Compound; Symmetry; Method; Index of refraction n at a wavelength of 589 nm accounting for electron-hole attraction; observed
Zn₂SiO₄ (zinc silicate); Cmc2₁; HSE06+BSE; 1.967; Zn2SiO4 (willemite, R-3): refractive index = 1.69 (at 589 nm)